r2SCAN+rVV10 predicts that the reaction Te-O + NH3 → Te-NH2 + H-O of one molecule with one Te-O bond in amorphous TeO2 (at one 1.99 Å bond picked as typical, with the attacked Te bonded to 4 O, and the leaving O to 2 Te at an angle of 126° to the bond) (remark: this method missed its lab check on reaction energies; a learned potential made the glass; other bonds change too) has a reaction free energy ΔG (T = 25 °C, p = 1 bar for each gas) of 1.45 eV, a reaction free energy ΔG (T = 400 °C, p = 1 bar for each gas) of 2.10 eV and a reaction free energy ΔG (T = 900 °C, p = 1 bar for each gas) of 2.91 eV.
r2SCAN+rVV10 gives the reaction Si-O + HCl → Si-Cl + H-O of one molecule with one Si-O bond in glassy Zn2SiO4 (for cleavage of an individual 1.61 Å Si–O bond chosen for a low-lying transition state, target Si bearing 4 O, departing O shared by 1 Si and 2 Zn at 100° and 163° to that bond) (remark: this method missed its lab check on reaction energies; a learned potential made the glass; other bonds change too; the search is unsure in glasses with a metal; the molecule splits at another bond first) a reaction free energy ΔG (T = 25 °C, p = 1 bar for each gas) of 1.26 eV, a reaction free energy ΔG (T = 400 °C, p = 1 bar for each gas) of 1.86 eV and a reaction free energy ΔG (T = 900 °C, p = 1 bar for each gas) of 2.63 eV.
r2SCAN+rVV10 gives the reaction Al-O + CH3OH → Al-OCH3 + H-O of one molecule with one Al-O bond in glassy LaAlO3 (one representative site: d(Al–O) = 1.72 Å, attacked Al neighbors 4 O, leaving O neighbors 1 Al + 2 La, ∠Al–O–X = 127°, 127° from this bond) (remark: this method missed its lab check on reaction energies; a learned potential made the glass; other bonds change too; the search is unsure in glasses with a metal; the molecule splits at another bond first; the attacked bond doesn't fully break) a reaction free energy ΔG (T = 25 °C, p = 1 bar for each gas) of 2.70 eV, a reaction free energy ΔG (T = 400 °C, p = 1 bar for each gas) of 3.49 eV and a reaction free energy ΔG (T = 900 °C, p = 1 bar for each gas) of 4.49 eV.
r2SCAN+rVV10 gives the reaction Si-H + NH3 → Si-NH2 + H2 of one molecule with one Si-H bond in amorphous hydrogenated silicon with 10 at.% hydrogen content (simulated as H12Si108) (at a single 1.5 Å bond chosen to give a low transition state, with the attacked Si bonded to H at 1.50, Si at 2.32, Si at 2.36 and Si at 2.37 Å and the departing H bonded to 1 Si) (remark: this method missed its lab check on reaction energies; a learned potential made the glass; some cells of the glass have a lower form) a G(products) − G(reactants) at 25 °C with the by-product in the gas phase and each gas at 1 bar of -0.38 eV, a G(products) − G(reactants) at 400 °C with the by-product in the gas phase and each gas at 1 bar of -0.30 eV and a G(products) − G(reactants) at 900 °C with the by-product in the gas phase and each gas at 1 bar of -0.24 eV.
r2SCAN+rVV10 predicts that the reaction Si-O + HF → Si-F + H-O of one molecule with one Si-O bond in glassy Na2Si2O5 (single site picked for low TS energy, d(Si–O) = 1.57 Å, attacked Si coordination 4 O, leaving O coordination 1 Si + 3 Na, angles to the bond at that O = 94°, 99°, 127°) (remark: this method missed its lab check on reaction energies; a learned potential made the glass; other bonds change too; the search is unsure in glasses with a metal; the attacked bond doesn't fully break) has a reaction free energy ΔG (T = 25 °C, p = 1 bar for each gas) of -0.66 eV, a reaction free energy ΔG (T = 400 °C, p = 1 bar for each gas) of -0.07 eV and a reaction free energy ΔG (T = 900 °C, p = 1 bar for each gas) of 0.69 eV.
r2SCAN+rVV10 predicts that the reaction Si-N + CH3OH → Si-OCH3 + H-N of one molecule with one Si-N bond in a-SiBCN containing 8 at.% H (Si28B24N54C8H10 cell) (scission of a representative 1.78 Å bond, with 4 N around the attacked silicon and 3 Si around the leaving nitrogen, whose other bonds lie 111° and 122° from it) (remark: this method missed its lab check on reaction energies; the glass is a bond-switching model; this glass's gap and easiest reactions may be those of defects) has a reaction free energy ΔG (T = 25 °C, p = 1 bar for each gas) of 1.16 eV, a reaction free energy ΔG (T = 400 °C, p = 1 bar for each gas) of 1.91 eV and a reaction free energy ΔG (T = 900 °C, p = 1 bar for each gas) of 2.88 eV.
r2SCAN+rVV10 gives the reaction C=C + NH3 → C(NH2)-CH of one molecule with one C=C bond in hydrogenated amorphous carbon with 36 atomic percent hydrogen (simulated as C96H54) (at one 1.36 Å bond picked for a low transition state, with the attacked C bonded to 3 C, and the double bond's other C to 3 C at angles of 117° and 124° to the bond) (remark: this method missed its lab check on reaction energies; the glass is a bond-switching model) a reaction free energy ΔG (T = 25 °C, p = 1 bar for each gas) of 0.33 eV, a reaction free energy ΔG (T = 400 °C, p = 1 bar for each gas) of 1.03 eV and a reaction free energy ΔG (T = 900 °C, p = 1 bar for each gas) of 1.93 eV.
r2SCAN+rVV10 predicts that the reaction S-S + HCl → S-Cl + H-S of one molecule with one S-S bond in glassy GeS2 (at one typical 2.06 Å bond, attacked S bonded to 1 S and 1 Ge, leaving S bonded to 1 S and 1 Ge at 100° to the bond) (remark: this method missed its lab check on reaction energies; a learned potential made the glass; the molecule splits at another bond first) has a reaction free energy ΔG (T = 25 °C, p = 1 bar for each gas) of 1.27 eV, a reaction free energy ΔG (T = 400 °C, p = 1 bar for each gas) of 1.83 eV and a reaction free energy ΔG (T = 900 °C, p = 1 bar for each gas) of 2.54 eV.